Computed values

the sublimation 1/2 Y2(OtBu)2(C5H5)4(s) → YC14H19O(g), molecular crystal, space group P21/c, 2 formula units per primitive cell, hypothetical packing copied from the Er analogue by r2SCAN+rVV10//rev-vdW-DF2 (remark: the same calculation in rev-vdW-DF2 missed its lab check on differences between like compounds) => static sublimation energy (no vibrations) 192.6 kJ/mol, sublimation enthalpy at 298 K 183.6 kJ/mol
solid Cd(C12H28NP2Te2)2 (C12H28NP2Te2 has SMILES CC(C)P(=[Te])(N=P([Te-])(C(C)C)C(C)C)C(C)C), molecular crystal in the P-1 structure, primitive cell of 4 formula units by PBE0-D4//rev-vdW-DF2 (remark: the same calculation in rev-vdW-DF2 missed its lab check on differences between like compounds) => static sublimation energy (no vibrations) 194.6 kJ/mol, sublimation enthalpy at 298 K (estimated as the static energy minus 2RT) 189.6 kJ/mol, D4 dispersion part of the static sublimation energy 206.4 kJ/mol